Computed values

Formula & Space group & Theory & Atomic volume [Å³/atom] \\
\hline
Ca2WTiO6 & C2/m & PBEsol & 11 \\